Computed values

Crystal & Space group & Case & Theory & Remark & E$_{vac}$ − E$_{CBM}$ [eV] \\
\hline
CsCu2Cl2I & P21/m & (100) surface, 7.1 Å film & PBEsol & - & 2.24 \\
TaAsO$_{5}$ & - & (100) film, roughly 10 angstroms thick, using the ordered phase's crystallographic axes & HSE06 & - & 5.00 \\
wolframite-type gallium orthotantalate (001) & No. 13 & 12.4 Å thick film & optB86b-vdW & - & 4.04 \\
chalcopyrite CuBSe2 & I-42d & (110) surface, 9.3 Å film & HSE06 & - & 3.62 \\
MnGeO3 & C2/c & (001) surface, 7.7 Å film & LDA & not the ground state & 4.91 \\
Pb$_{3}$SnSe$_{4}$ (100) & No. 139 & 9.1 Å thick film & HISS & - & 3.57 \\
Ca$_{2}$ZrO$_{4}$ (010) & No. 55 & 9.8 Å thick film & HSEsol & - & 1.15 \\
Sr$_{2}$ZnGeN (010) & No. 11 & 3.8 Å thick film & r2SCAN & - & 1.70 \\
Mg$_{2}$Cd$_{3}$SeTe$_{4}$ (11$\bar{2}$0) & No. 160 & 9.0 Å thick film & PBEsol & - & 3.92 \\
SrZnAsF & - & (100) film, about 8 Å thick & r2SCAN & - & 2.30 \\
W$_{2}$S$_{3}$Te & - & sheet & HSE06 & doubtful & 4.12 \\
Sr2InNbO6 & P21/c & (010) surface, 11.5 Å film & HISS & - & 2.37 \\
Na$_{5}$BrI$_{4}$ (001) & No. 139 & 15.8 Å thick film & LDA & - & 2.87 \\
Rb2NaRuF6 & Fm-3m & (110) surface, 12.0 Å film & r2SCAN & - & 3.99 \\
HgZn$_{2}$S$_{3}$ (100) & No. 44 & 7.8 Å thick film & LDA & - & 4.60 \\
CsAuSe$_{2}$S (001) & No. 15 & 10.6 Å thick film & r²SCAN+D3(BJ)+SOC & - & 3.16 \\
MgTeMoO6 & P21212 & sheet, 1 layer & HISS+SOC & - & 4.50 \\
Ba2UCuO6 & I4/m & (100) surface, 11.4 Å film & r2SCAN & - & 3.72 \\
AgZnPO$_{4}$ (silver zinc phosphate) & No. 82 & (100) facet, 12.8 Å thick film & LDA & - & 5.38 \\
Ge$_{2}$O$_{3}$ & - & V$_{\mathrm{Ge}}^{0}$ center (3-fold site) in a sheet, 30 atoms per supercell & HSE06 & - & 1.99 \\
Bi3SbS2Te4 & Pm & sheet, 1 layer & HISS & doubtful & 4.39 \\
Ba$_{4}$PI$_{5}$ (100) & No. 12 & 10.1 Å thick film & LDA & - & 3.21 \\
CaZrV2O8 & I-4m2 & (100) surface, 10.5 Å film & r2SCAN & - & 4.83 \\
SiBiTe3 & - & sheet & PBEsol & - & 3.89 \\